Relaxed structures from a DFT study of these cases:
- the sublimation HgI2(s) → HgI2(g); layered structure
- the sublimation 2 HgI2(s) → Hg2I4(g); layered structure
- gaseous HgI2 in the saturated vapor over solid HgI2; layered structure
- gaseous Hg2I4 in the saturated vapor over solid HgI2; layered structure
- gaseous Hg2I4, the dimer of HgI2

They can include metastable forms, forms that only their symmetry keeps from distorting, and reference structures, such as a clean host or a free molecule. Many lattices were held, and may come from another functional.

The crystal (HgI2), relaxed in rev-vdW-DF2 with the lattice free:
{"group": "P4_2/nmc", "origin": 2, "cell": {"a": 8.803, "c": 12.535}, "sites": [["Hg", "8g", 0.0027, 0.25, 0.6242], ["I", "4c", 0.25, 0.75, 0.5169], ["I", "4d", 0.25, 0.25, 0.4773], ["I", "8f", 0.019, 0.519, 0.75]]}
